First-principles data

r2SCAN+U predicts that Cr3VO6 in R-3 has an overpotential of oxygen evolution of 0.66 V, a free energy of the step from OH to O of 0.97 eV and a free energy of adsorbed OH of 0.41 eV. r2SCAN+U with 1 eV on Fe predicts that wolframite-type FeWO4 (u: Fe 1) has an overpotential of oxygen evolution of 0.89 V, a free energy of the step from OH to O of 2.12 eV and a free energy of adsorbed OH of 0.51 eV. r2SCAN+U predicts that Mn2O3 in R-3 (face: (0 0 1)) has an overpotential of oxygen evolution of 0.56 V, a free energy of the step from OH to O of 1.79 eV and a free energy of adsorbed OH of 0.86 eV. r2SCAN+U gives FeCr2O4 in I4_1/amd an overpotential of oxygen evolution of 0.86 V, a free energy of the step from OH to O of 1.38 eV and a free energy of adsorbed OH of -0.05 eV. DFT-r2SCAN gives Co2V2O7 in P-1 an overpotential of oxygen evolution of 0.33 V, a free energy of the step from OH to O of 1.56 eV, a free energy of adsorbed OH of 1.30 eV and a distance from 1.6 eV of the free energy of the step from OH to O of 0.04 eV. r2SCAN+U gives CrTaMo2O10 in P4/n an overpotential of oxygen evolution of 0.24 V, a free energy of the step from OH to O of 1.30 eV and a free energy of adsorbed OH of 1.47 eV. r2SCAN+U gives CaMnGeO4 in Pnma an overpotential of oxygen evolution of 0.54 V, a free energy of the step from OH to O of 1.77 eV, a free energy of adsorbed OH of 0.49 eV and a distance from 1.6 eV of the free energy of the step from OH to O of 0.17 eV. r2SCAN+U gives Ni6WO9 in R-3 an overpotential of oxygen evolution of 0.78 V, a free energy of the step from OH to O of 1.41 eV, a free energy of adsorbed OH of 0.56 eV and a distance from 1.6 eV of the free energy of the step from OH to O of 0.19 eV.